{"compound": "delafossite YCuO2", "space_group": "R-3m, no. 166", "method": "r2SCAN", "electronic permittivity": 4.63, "lowest optical vibration at Γ [cm⁻¹]": 127, "highest vibration at Γ, with the longitudinal shift [cm⁻¹]": 725}
{"compound": "Rb2TiAs2 (rubidium titanium arsenide)", "space_group": "Ibam, no. 72", "method": "r2SCAN", "electronic permittivity": 7.85}
{"compound": "SrTiSiO5", "space_group": "C2/c", "method": "r2SCAN", "electronic permittivity": 4.13, "lowest optical vibration at Γ [cm⁻¹]": 71, "highest vibration at Γ, with the longitudinal shift [cm⁻¹]": 983, "mean frequency of the polar vibrations [cm⁻¹]": 78}
{"compound": "tetragonal zirconium oxysulfide", "method": "r2SCAN", "electronic permittivity": 9.23, "lowest optical vibration [cm⁻¹]": 166, "highest vibration at Γ, with the longitudinal shift [cm⁻¹]": 642, "largest principal refractive index": 3.07, "largest principal Born charge of Zr [e]": 5.62}
{"compound": "Na2CO3 (soda ash)", "space_group": "C2/m, no. 12", "method": "HSE06", "electronic permittivity": 2.20, "lowest optical vibration at Γ [cm⁻¹]": -77, "highest vibration at Γ, with the longitudinal shift [cm⁻¹]": 1607}
{"compound": "hexagonal La2O3", "space_group": "P-3m1", "method": "r2SCAN", "electronic permittivity": 4.45, "lowest optical vibration at Γ [cm⁻¹]": 102, "highest vibration at Γ, with the longitudinal shift [cm⁻¹]": 558, "measured": "electronic permittivity 4 (refractive index squared)"}
{"compound": "layered perovskite K2SrTa2O7", "method": "r2SCAN", "electronic permittivity": 3.84, "lowest optical vibration [cm⁻¹]": 67, "highest vibration at Γ, with the longitudinal shift [cm⁻¹]": 821}
{"compound": "NaBBr4", "space_group": "Cmcm, no. 63", "method": "r2SCAN", "electronic permittivity": 2.99}